DFT results

1. NiSeO2 in P1, calculated at 600 K: r²SCAN+U lattice contribution to the thermal conductivity along a within one grain of size 100 nm 1.4 W m-1 K-1, lattice contribution to the thermal conductivity along b within one grain of size 100 nm 1.2 W m-1 K-1, lattice thermal conductivity along the c axis within a single 100 nm grain 1.7 W m-1 K-1
2. SrCa2WN4 in Pbca, calculated at 600 K: r²SCAN lattice contribution to the thermal conductivity along a within one grain of size 100 nm 1.2 W m-1 K-1, lattice contribution to the thermal conductivity along b within one grain of size 100 nm 1.0 W m-1 K-1, lattice thermal conductivity along the c axis within a single 100 nm grain 1.2 W m-1 K-1
3. AgGaGeSe4 in I-4, calculated at 600 K: r²SCAN+rVV10 lattice contribution to the thermal conductivity along a within one grain of size 100 nm 0.80 W m-1 K-1, lattice contribution to the thermal conductivity along b within one grain of size 100 nm 0.80 W m-1 K-1, lattice thermal conductivity along the c axis within a single 100 nm grain 0.85 W m-1 K-1
4. AuSe2O5 in C2/c, calculated at 300 K: r²SCAN+rVV10 lattice contribution to the thermal conductivity along a within one grain of size 100 nm 1.5 W m-1 K-1, lattice contribution to the thermal conductivity along b within one grain of size 100 nm 2.1 W m-1 K-1, lattice thermal conductivity along the c axis within a single 100 nm grain 2.4 W m-1 K-1
5. AlOCl in Pmmn, calculated at 300 K: r²SCAN+rVV10 lattice contribution to the thermal conductivity along a within one grain of size 100 nm 16 W m-1 K-1, lattice contribution to the thermal conductivity along b within one grain of size 100 nm 14 W m-1 K-1, lattice thermal conductivity along the c axis within a single 100 nm grain 1.1 W m-1 K-1
6. BaNiCr2O8 in R-3, calculated at 300 K: r²SCAN+U lattice contribution to the thermal conductivity along a within one grain of size 100 nm 2.5 W m-1 K-1, lattice contribution to the thermal conductivity along b within one grain of size 100 nm 2.5 W m-1 K-1, lattice thermal conductivity along the c axis within a single 100 nm grain 1.5 W m-1 K-1
7. SrAlGeH in P3m1, calculated at 300 K: r²SCAN lattice contribution to the thermal conductivity along a within one grain of size 100 nm 6.8 W m-1 K-1, lattice contribution to the thermal conductivity along b within one grain of size 100 nm 6.8 W m-1 K-1, lattice thermal conductivity along the c axis within a single 100 nm grain 4.5 W m-1 K-1
8. Mg4CdS5 in I-4m2, at 300 K: r²SCAN lattice contribution to the thermal conductivity along a within one grain of size 100 nm 9.8 W m-1 K-1, lattice contribution to the thermal conductivity along b within one grain of size 100 nm 9.8 W m-1 K-1, lattice thermal conductivity along the c axis within a single 100 nm grain 1.8 W m-1 K-1
9. BaCaAl4O8 in Imm2, calculated at 300 K: r²SCAN lattice contribution to the thermal conductivity along a within one grain of size 100 nm 3.1 W m-1 K-1, lattice contribution to the thermal conductivity along b within one grain of size 100 nm 3.4 W m-1 K-1, lattice thermal conductivity along the c axis within a single 100 nm grain 3.2 W m-1 K-1
10. MoSeS in P-6m2, calculated at 300 K: r²SCAN+rVV10 lattice contribution to the thermal conductivity along a within one grain of size 100 nm 29 W m-1 K-1, lattice contribution to the thermal conductivity along b within one grain of size 100 nm 29 W m-1 K-1, lattice thermal conductivity along the c axis within a single 100 nm grain 0.45 W m-1 K-1
11. CuZn(SO4)2 in P21/c, calculated at 300 K: r²SCAN lattice contribution to the thermal conductivity along a within one grain of size 100 nm 1.9 W m-1 K-1, lattice contribution to the thermal conductivity along b within one grain of size 100 nm 2.4 W m-1 K-1, lattice thermal conductivity along the c axis within a single 100 nm grain 2.4 W m-1 K-1
12. Ca2FeNbO6 in P21/c, calculated at 600 K: r²SCAN+U lattice contribution to the thermal conductivity along a within one grain of size 100 nm 2.6 W m-1 K-1, lattice contribution to the thermal conductivity along b within one grain of size 100 nm 2.5 W m-1 K-1, lattice thermal conductivity along the c axis within a single 100 nm grain 2.6 W m-1 K-1